First-principles data

crystal	symmetry	system	theory	remark	result	expt.
lanthanum platinum zinc silicide (LaPt2ZnSi2)	P-3m1	-	AM05	-	density of states N(E) averaged over approximately E_F ± 0.2 eV 0.458 states/eV per atom	-
niobium gallium phosphide (Nb2GaP)	R-3m	-	OFR2	-	density of states N(E) averaged over approximately E_F ± 0.2 eV 0.585 states/eV per atom; mean Fermi speed 4.145 10⁵ m/s	-
Fe3Ni3Sb2As	P-6	-	GGA-PBEsol	not the ground state	density of states N(E) averaged over approximately E_F ± 0.2 eV 0.923 states/eV per atom; spin polarization ratio near the Fermi energy -54.88 %; max. atomic spin moment m_s 2.288 Bohr magnetons	-
Li2SnSTe2	P3m1	-	MVS	-	density of states N(E) averaged over approximately E_F ± 0.2 eV 0.380 states/eV per atom	-
Pt-Pd-Cd compound PtPd2Cd	P4/mmm	-	HSE	-	density of states N(E) averaged over approximately E_F ± 0.2 eV 0.510 states/eV per atom	-
Mo-Ni-Ru compound MoNi2Ru	P4/mmm	-	BLYP	-	density of states N(E) averaged over approximately E_F ± 0.2 eV 1.725 states/eV per atom; mean Fermi speed 2.403 10⁵ m/s	-
Mo2SiGe	P2/m	-	GGA-PBEsol	-	density of states N(E) averaged over approximately E_F ± 0.2 eV 0.824 states/eV per atom; mean Fermi speed 5.276 10⁵ m/s; G_VRH 60.16 GPa; Young's modulus E in the Hill approximation 163.8 GPa; Poisson's ratio (Voigt–Reuss–Hill average) 0.361; speed of sound (longitudinal, polycrystalline) 5.793 km/s	-
titanium aluminum silicide (TiAlSi)	P-62m	in the ScAlSi lattice	r²SCAN	-	density of states N(E) averaged over approximately E_F ± 0.2 eV 0.791 states/eV per atom	-
Pt2CuIn	Pmmm	-	r²SCAN	-	density of states N(E) averaged over approximately E_F ± 0.2 eV 0.244 states/eV per atom; mean Fermi speed 9.466 10⁵ m/s; unscreened plasma energy averaged over polarisation directions 6.415 eV; orientation-averaged ρλ product 12.43 10⁻¹⁶ Ω m²; total-energy difference E − E_I4/mmm 46.03 meV/atom	-
rubidium niobium chloride (Rb2NbCl6)	Fm-3m	-	v2-sregTM	-	density of states N(E) averaged over approximately E_F ± 0.2 eV 1.183 states/eV per atom	-
CaCu2SiP	I4mm	-	HSE	-	density of states N(E) averaged over approximately E_F ± 0.2 eV 0.161 states/eV per atom; G_VRH 66.97 GPa; Young's modulus E in the Hill approximation 162.0 GPa; elastic constant C11 174.7 GPa; elastic constant C12 41.22 GPa; elastic constant C13 52.34 GPa	-
orthorhombic TiPd martensite	-	-	LDA	-	density of states N(E) averaged over approximately E_F ± 0.2 eV 1.196 states/eV per atom; mean Fermi speed 2.911 10⁵ m/s	-
MnS2	R-3m	+1.2% biaxial strain in the (0001) plane	N12	-	density of states N(E) averaged over approximately E_F ± 0.2 eV 0.326 states/eV per atom; mean Fermi speed 1.850 10⁵ m/s; spin polarization ratio near the Fermi energy -26.54 %; max. atomic spin moment m_s 2.808 Bohr magnetons	unstrained MnS2 (pyrite, Pa-3): ordered moment 5 μB (for Mn)
Ir-Pb-Al compound Ir3Pb2Al	P4/mmm	-	r2SCAN-L	-	density of states N(E) averaged over approximately E_F ± 0.2 eV 0.480 states/eV per atom	-
Ti-Pb compound Ti3Pb	Cmcm	-	LDA	-	density of states N(E) averaged over approximately E_F ± 0.2 eV 1.065 states/eV per atom	-
titanium indium aluminum carbide (Ti4InAlC2)	P-6m2	-	GGA-PBEsol	-	density of states N(E) averaged over approximately E_F ± 0.2 eV 0.316 states/eV per atom; G_VRH 112.8 GPa; Young's modulus E in the Hill approximation 267.9 GPa; elastic constant C11 312.5 GPa; elastic constant C12 70.45 GPa; elastic constant C13 62.40 GPa	-
C40 tantalum disilicide	-	-	SCAN	-	density of states N(E) averaged over approximately E_F ± 0.2 eV 0.339 states/eV per atom	-
platinum telluride (Pt2Te)	P63/mmc	-	r2SCAN-L	-	density of states N(E) averaged over approximately E_F ± 0.2 eV 0.510 states/eV per atom	-
Pd-Pt-Ag-Ga compound PdPtAgGa	I4/mmm	-	HSE	-	density of states N(E) averaged over approximately E_F ± 0.2 eV 0.217 states/eV per atom	-
lanthanum palladium manganese germanide (LaPdMnGe2)	I-4m2	external pressure of 20 GPa	BEEF-vdW	-	density of states N(E) averaged over approximately E_F ± 0.2 eV 0.546 states/eV per atom; spin polarization ratio near the Fermi energy -1.62 %; max. atomic spin moment m_s 3.187 Bohr magnetons	-
Mo (molybdenum)	Ibam	-	GGA-PBEsol	-	density of states N(E) averaged over approximately E_F ± 0.2 eV 1.063 states/eV per atom	-
Sr2Zn2GeSn	P-6m2	-	LDA	-	density of states N(E) averaged over approximately E_F ± 0.2 eV 0.275 states/eV per atom	-
HfVW2	F-43m	on the lattice of NbVW2	WC	-	density of states N(E) averaged over approximately E_F ± 0.2 eV 1.134 states/eV per atom; mean Fermi speed 5.104 10⁵ m/s	-
niobium tungsten vanadium germanide (NbWV2Ge2)	P4mm	-	OFR2	-	density of states N(E) averaged over approximately E_F ± 0.2 eV 0.704 states/eV per atom	-
HfGe2	Fddd	on the lattice of TiGe2	HSE	-	density of states N(E) averaged over approximately E_F ± 0.2 eV 0.226 states/eV per atom	-
titanium gold chloride (TiAuCl6)	P-1	-	rVV10	-	density of states N(E) averaged over approximately E_F ± 0.2 eV 0.394 states/eV per atom; spin polarization ratio near the Fermi energy 13.28 %; G_VRH 13.27 GPa; Young's modulus E in the Hill approximation 34.14 GPa; max. atomic spin moment m_s 0.278 Bohr magnetons; Poisson's ratio (Voigt–Reuss–Hill average) 0.287	-
strontium silver gallium germanide (SrAg2GaGe)	Imm2	-	GGA-PBEsol	-	density of states N(E) averaged over approximately E_F ± 0.2 eV 0.384 states/eV per atom; G_VRH 23.46 GPa; Young's modulus E in the Hill approximation 63.04 GPa; unscreened plasma energy averaged over polarisation directions 4.809 eV; orientation-averaged ρλ product 16.24 10⁻¹⁶ Ω m²; Poisson's ratio (Voigt–Reuss–Hill average) 0.343	-
Y2MoO2	I4/mmm	-	HSE	not the ground state	density of states N(E) averaged over approximately E_F ± 0.2 eV 0.064 states/eV per atom; G_VRH 41.75 GPa; Young's modulus E in the Hill approximation 106.8 GPa; elastic constant C11 151.9 GPa; elastic constant C12 78.72 GPa; elastic constant C13 47.29 GPa	-
Rh-Pt-In compound Rh2PtIn	P4/mmm	-	HSE	-	density of states N(E) averaged over approximately E_F ± 0.2 eV 0.524 states/eV per atom; mean Fermi speed 5.706 10⁵ m/s	-
hexagonal zirconium monoxide	P-62m	-	OFR2	-	density of states N(E) averaged over approximately E_F ± 0.2 eV 0.037 states/eV per atom	-
barium zirconium niobium oxide (Ba2ZrNbO6)	Fm-3m	-	LDA (VWN)	-	density of states N(E) averaged over approximately E_F ± 0.2 eV 0.212 states/eV per atom	-
Hf3Al2B4	R32	+1.6% uniaxial strain along [1-100]	LDA	-	density of states N(E) averaged over approximately E_F ± 0.2 eV 0.122 states/eV per atom; strain energy per atom 2.843 meV/atom; uniaxial stress (tension positive) 4.754 GPa	-